First-principles data

Ru at the Σ17 (530)[001] symmetric tilt grain boundary in bcc Mo, substituting on the most open Mo site, one solute atom per 0.87 nm² by DFT-r2SCAN (remark: this method missed its lab check) → segregation energy ΔE_seg from a bulk Mo substitutional site (negative if bound) -0.44 eV